compound	functional	remark	RI at 1550 nm
amorphous Ge11Se60S29 (at.%)	r²SCAN with HSE06's shift	a learned potential made the glass	2.360
amorphous Se60Ge20In20	r²SCAN with HSE06's shift	a learned potential made the glass	2.858
amorphous P9Se66Te25	r²SCAN with HSE06's shift	a learned potential made the glass	3.328
amorphous Ge50Sb8P11S31 (at.%)	r²SCAN with HSE06's shift	a learned potential made the glass	4.278